r2SCAN gives a (001)-oriented surface of copper titanium sulfide (Cu$_{4}$TiS$_{4}$) in I$\bar{4}$2m an ionisation energy of 5.8 eV.

r2SCAN gives titanium aluminum nitride (Ti$_{4}$AlN$_{2}$) in Cmcm an enthalpy of formation of -1.3 eV per atom.

r²SCAN+U gives strontium magnesium iron oxide (SrMgFe$_{4}$O$_{7}$) in Cc a bulk modulus B$_{0}$ of 105 GPa.

r2SCAN gives the (10-10) surface of ScMgIn in P63/mmc a work function of 4.0 eV.

r2SCAN gives tantalum vanadium carbide (Ta$_{2}$V$_{3}$C$_{4}$) in C2/m a calculated band gap E$_{g}$ of 0.0 eV.

r2SCAN predicts that the Mn-Ga compound MnGa$_{3}$ in P4$_{2}$/mnm has a magnetic moment per atom of 0.0 μB/atom.

BEEF-vdW predicts that the La-Pd-Ga compound LaPd$_{2}$Ga$_{3}$ in P6/mmm (compare: mixture) has a DFT formation energy E$_{form}$ (BEEF-vdW) of -0.727 eV per atom, a standard deviation σ$_{BEEF}$ of the formation energy E$_{f}$ of 0.092 eV per atom, a spread in the energy relative to the mixture of competing phases of 28 meV per atom and a fraction of the ensemble in which it is lower in energy than the mixture of competing phases of 29 %.

r2SCAN predicts that chalcopyrite GaSb$_{0.5}$As$_{0.5}$ has an average volume per atom of 26 Å³ per atom.

HSE06, on r²SCAN's cells predicts that cesium vanadium nitride (CsVN$_{2}$) in Fd$\bar{3}$m has a HSE06 gap pressure coefficient ∂E$_{g}$/∂p of 18.8 meV per GPa and a dE_g/d(ln V) (HSE06) of -2.18 eV.

HSE06 gives Ca2NI in P63/mmc a calculated band gap E$_{g}$ of 3.4 eV.

r²SCAN+rVV10 predicts that the (110) surface of alacranite (As8S9) in P2/c has an ionisation energy of 5.9 eV.

r²SCAN+U gives calcium vanadium oxide (Ca$_{2}$VO$_{4}$) in Pbam (remark: the magnetic order is undecided) a magnetic moment per atom of 0.1 μB/atom.